Calculated properties

When SnZr₂SiO₈ (I4̄m2, tetragonal) (biaxially strained by +2% in the (001) plane) is calculated with HSE06@PBE, the calculated band gap is 5.10 eV.

When β-Si3N4 (P63/m) (at 8 GPa) is calculated with PBE+D3(BJ), the calculated band gap is 4.44 eV. Experimentally, Si3N4 (amorphous) at ambient pressure has a band gap of 5.0 eV (approximate value).

When β-K₂CO₃ is calculated with DFT-HSE06, the calculated band gap is 5.49 eV.

We ran DFT-HSE06 on rock-salt ZnS (Fm-3m) and found that its calculated band gap is 0.71 eV. Experiment gives ZnS (zinc blende, F-43m) a band gap of 3.68 eV (direct, bulk).

When SiGe₃ (P4̄m2, tetragonal) (biaxially strained by -3% in the (001) plane) is calculated with revPBE, the calculated band gap is 0.20 eV.

When ReWS₄ (P2₁/m, monoclinic) is calculated with rev-vdW-DF2, the calculated band gap is 0.00 eV.

We ran r2SCAN0 on MgCaCl₄ (C2/m, monoclinic) (uniaxial strain ε = -1% along [010]) and found that its calculated band gap is 7.65 eV.

We ran DFT-PBE on ZrSi₅C₆ (P3m1, trigonal) and found that its calculated band gap is 0.69 eV.